| crystal | space group | case | functional | remark | result | expt. |
|---|---|---|---|---|---|---|
| Mo2Pt | R32 | - | DFT (PBEsol) | - | volumetric mass density 14.24 g/cm3; nearest-neighbor distance averaged over all atoms 2.748 Å; a 4.799 Å; c-axis lattice parameter 13.58 Å; average Mo-site bond length (12 nearest neighbors) 2.771 Å | - |
| HgZnSnS₄ | I-4, no. 82 | -1.5% uniaxial strain along [110] | DFT (PBEsol) | - | c-axis lattice parameter 10.74 Å; volumetric mass density 5.165 g/cm3; nearest-neighbor distance averaged over all atoms 2.370 Å; smallest first-neighbour distance of tin 2.418 Å; longest Sn bond length in the first coordination shell 2.419 Å; mean transverse strain ε_trans 0.380 % | - |
| Heusler Co₂MnSi | Fm-3m, no. 225 | - | DFT (PBEsol) | - | single-crystal elastic constant C12 192.8 GPa; single-crystal elastic constant C44 159.8 GPa; maximum local spin moment 2.932 Bohr magnetons; Hill-averaged Poisson ratio 0.289; longitudinal wave speed cL in a polycrystal 7.227 km/s; transverse elastic wave velocity in the polycrystal 3.934 km/s | ordered moment = 3.57 μB (Heusler, for Mn) |
| LuRu₅ | P6/mmm, no. 191 | - | DFT (PBEsol) | - | computed energy band gap 0.00 eV | - |
| Sn₂HfZrO₆ | P4/mmm, no. 123 | - | DFT (PBEsol) | - | volumetric mass density 7.215 g/cm3; nearest-neighbor distance averaged over all atoms 2.220 Å; a 4.109 Å; c-axis lattice parameter 8.221 Å; average Zr-site bond length (6 nearest neighbors) 2.059 Å | - |
| Mn3Co4 | R-3m | - | DFT (PBE) | - | density of states N(E) averaged over approximately EF ± 0.2 eV 1.556 states/eV per atom | - |
| HfZrGe2O8 | P2 | - | r2SCAN meta-GGA | - | smallest first-neighbour distance of hafnium 2.032 Å; longest Hf bond length in the first coordination shell 2.079 Å | - |
| BaMoS₃ | P6₃/mmc, no. 194 | +1.6% biaxial strain in the (11-20) plane | DFT-LDA | - | density of states N(E) averaged over approximately EF ± 0.2 eV 0.511 states/eV per atom; spin polarization P close to the Fermi level 38.05 %; maximum local spin moment 1.021 Bohr magnetons | - |
| Fe₂CuNi₅ | Pmmm, no. 47 | -0.5% biaxial strain in the (001) plane | EAM (force field) | - | volume per atom 11.2 Å^3/atom | - |
| ZnPb3O4 | I4mm | - | r2SCAN+rVV10 | - | computed lowest direct band-gap energy E_dir 2.220 eV | - |
| Y₂Sc₃N₅ | C2/m, no. 12 | -1.5% biaxial strain in the (001) plane | PET-MAD-S 1.6 (machine-learned potential) | - | volume per atom 12.4 Å^3/atom | - |
| tetragonal SiS2 | I-42d | - | revPBE+D3(BJ) | doubtful: it relaxed to a cell whose proportions differ from the given one's by over 8% | wavenumber of the lowest-lying optical phonon at the Brillouin zone centre (negative if imaginary) 142.8 1/cm | - |